Calculations on CoFe<sub>7</sub> (space group P2/m, #10) (-0.8% biaxial strain in the (100) plane) with PBE yield a theoretical energy gap of 0.00 eV.